OFR2 gives a neutral V$_\text{Ni}$ center (11-fold site) in LaPdNi$_{4}$ (Cmmm) (36-atom cell, from the pure elements) (remark: doubtful: it includes the strain energy of another functional's geometry) an E$_{f}$ of 0.9 eV.

r2SCAN meta-GGA predicts that a neutral V$_\text{Rh}$ center in Ca$_{6}$RhPt (P-31c) (32-atom cell, from the pure elements) has an E$_{f}$ of 1.0 eV.

HSE06 hybrid DFT gives a neutral Cu vacancy in AuCu2Sn3 (R-3c) (24-atom cell, from the pure elements) (remark: doubtful: it includes the strain energy of another functional's geometry) an E$_{f}$ of 0.4 eV.

r2SCAN+rVV10 predicts that a neutral Si$_\text{Fe}$ center (site 3 of 6) in Fe$_{14}$CoSi (Cmmm) (32-atom cell, from the pure elements) has an E$_{f}$ of -0.9 eV.

SOGGA11 gives a neutral V$_\text{As}$ center (8-fold site) in Ba$_{2}$Cd$_{2}$As$_{3}$ (C2/m) (42-atom cell, from the pure elements) (remark: doubtful: it includes the strain energy of another functional's geometry) an E$_{f}$ of 1.4 eV.

r2SCAN+D3(BJ) gives a neutral V$_\text{Al}$ center (next to 8 Al and 4 Ta) in TiTaAl$_{4}$ (I-4m2) (24-atom cell, from the pure elements) an E$_{f}$ of 1.8 eV.

r2SCAN meta-GGA gives a neutral V$_\text{Ni}$ center (next to 6 Cu and 6 Ni) in Ni$_{7}$Cu$_{2}$ (P-31m) (27-atom cell, Ni-rich) an E$_{f}$ of 1.2 eV.

HSE06 hybrid DFT predicts that a neutral H$_\text{i}$ center in Ag$_{3}$GaAl$_{2}$ (Pmmn) (24-atom cell, from the pure elements) (remark: doubtful: it includes the strain energy of another functional's geometry) has an E$_{f}$ of 0.9 eV.

DFT (PBEsol) gives a neutral H$_\text{i}$ center in Sr$_{6}$ZnIn (C2/m) (32-atom cell, from the pure elements) an E$_{f}$ of -0.7 eV.

DFT-LDA gives a neutral S$_\text{Se}$ center (site 2 of 4) in Sn$_{4}$S$_{3}$Se$_{4}$Te (Pm) (24-atom cell, from the pure elements) an E$_{f}$ of -0.2 eV.

vdW-DF2 gives a neutral Sr interstitial in Cs2SrCdCl6 (Fm-3m) (30-atom cell, from the pure elements) (remark: doubtful: it includes the strain energy of another functional's geometry) an E$_{f}$ of 2.2 eV.

DFT (PBEsol) predicts that a neutral Y-on-Al antisite in Y3CuGa2Al3 (P31m) (27-atom cell, from the pure elements) has an E$_{f}$ of 1.6 eV.

HSE06 hybrid DFT gives a neutral K interstitial in Rb2KYF6 (P21/c) (40-atom cell, from the pure elements) (remark: doubtful: it includes the strain energy of another functional's geometry) an E$_{f}$ of 2.8 eV.

r2SCAN meta-GGA predicts that a neutral V$_\text{Si}$ center in Co$_{9}$B$_{2}$Si$_{4}$ (I-42m) (30-atom cell, from the pure elements) has an E$_{f}$ of 3.0 eV.

r2SCAN meta-GGA gives a neutral V$_\text{O}$ center (site 2 of 4) in Al$_{2}$TaNbO$_{8}$ (C2) (24-atom cell, from the pure elements) an E$_{f}$ of 5.8 eV.

r2SCAN meta-GGA predicts that a neutral S$_\text{Hg}$ center (site 2 of 3) in MgCdHg$_{6}$S$_{8}$ (P-42m) (32-atom cell, from the pure elements) has an E$_{f}$ of 2.1 eV.

BEEF-vdW gives a neutral Al$_\text{Ca}$ center in Ca$_{2}$Ag$_{3}$Ga$_{4}$Al (P-4m2) (30-atom cell, from the pure elements) (remark: doubtful: it includes the strain energy of another functional's geometry) an E$_{f}$ of 2.2 eV.

HSE06 hybrid DFT predicts that a neutral Fe$_\text{Pt}$ center (next to 4 Fe and 8 Pt) in Fe$_{4}$Pt$_{5}$Ni$_{4}$ (P-1) (26-atom cell, from the pure elements) (remark: doubtful: it includes the strain energy of another functional's geometry) has an E$_{f}$ of 0.0 eV.

rSCAN gives a neutral V$_\text{Si}$ center (site 5 of 7) in Sn$_{5}$Si$_{7}$ (Pmm2) (24-atom cell, Sn-rich) (remark: doubtful: it includes the strain energy of another functional's geometry) an E$_{f}$ of 2.6 eV.

rev-vdW-DF2 predicts that a neutral V$_\text{Sn}$ center in Mg$_{7}$InSn$_{2}$ (I4/mmm) (30-atom cell, from the pure elements) (remark: doubtful: it includes the strain energy of another functional's geometry) has an E$_{f}$ of 1.6 eV.

DFT (PBEsol) gives a neutral Ni$_\text{Zn}$ center (next to 4 Fe and 8 Zn) in FeNiZn$_{2}$ (P4mm) (32-atom cell, from the pure elements) an E$_{f}$ of -0.3 eV.

HSE06 hybrid DFT gives a neutral Si vacancy (next to 2 Ir and 7 Ti) in Ti3Ir2Si3 (Cmcm) (48-atom cell, from the pure elements) (remark: doubtful: it includes the strain energy of another functional's geometry) an E$_{f}$ of 4.0 eV.

r2SCAN meta-GGA predicts that a neutral V$_\text{Sc}$ center (site 1 of 2) in Sc$_{2}$PBi (R3m) (28-atom cell, from the pure elements) has an E$_{f}$ of 3.1 eV.

HSE06 hybrid DFT gives a neutral Ir vacancy in LaTi2Ir2 (I4/mmm) (25-atom cell, from the pure elements) (remark: doubtful: it includes the strain energy of another functional's geometry) an E$_{f}$ of 4.1 eV.